Calculated properties

According to r2SCAN+rVV10, AgPbI$_{3}$ in R-3 has a shear modulus of elasticity of 5 GPa and an elastic modulus of 15 GPa.
According to r2SCAN, Cr2Al in I4/mmm has a shear modulus of elasticity of 119 GPa and an elastic modulus of 268 GPa.
According to PBE, TmCoO3 in Pnma has a shear modulus of elasticity of 98 GPa and an elastic modulus of 254 GPa.
At the r2SCAN level, CsCuZrS3 in Cmcm shows a shear modulus of elasticity of 29 GPa and an elastic modulus of 71 GPa.
According to r2SCAN, AuInGa in P4/nmm has a shear modulus of elasticity of 23 GPa and an elastic modulus of 62 GPa.
According to PBE, Y$_{3}$Zr$_{2}$Si$_{3}$ in P6$_{3}$/mcm has a shear modulus of elasticity of 58 GPa and an elastic modulus of 143 GPa.
At the r2SCAN+rVV10 level, CsAl3F10 in Immm shows a shear modulus of elasticity of 42 GPa and an elastic modulus of 101 GPa.
According to r2SCAN+rVV10, TlAgS in Pnma has a shear modulus of elasticity of 15 GPa and an elastic modulus of 40 GPa.
At the r2SCAN+rVV10 level, RbTi(CO$_{3}$)$_{2}$ in P6$_{3}$/mmc shows a shear modulus of elasticity of 22 GPa and an elastic modulus of 58 GPa.
At the r2SCAN level, LuRu2C2 in P-3m1 shows a shear modulus of elasticity of 104.3 GPa and an elastic modulus of 271 GPa.
At the PBE level, Mg$_{8}$Pd in I4/mmm shows a shear modulus of elasticity of 18 GPa and an elastic modulus of 47 GPa.
At the r2SCAN level, WOsB$_{3}$ in P6$_{3}$mc shows a shear modulus of elasticity of 241.8 GPa and an elastic modulus of 584 GPa.
At the r2SCAN level, o-lithium manganese dioxide shows a shear modulus of elasticity of 75 GPa and an elastic modulus of 186 GPa.
At the r2SCAN+rVV10 level, Tl$_{2}$HgTiTe$_{4}$ in I-42m shows a shear modulus of elasticity of 13.6 GPa and an elastic modulus of 35 GPa.
At the r2SCAN level, L12 UIn$_{3}$ shows a shear modulus of elasticity of 43.8 GPa and an elastic modulus of 108 GPa.
According to r2SCAN+rVV10, LaAuSb$_{2}$ in P4/nmm has a shear modulus of elasticity of 30 GPa and an elastic modulus of 78 GPa.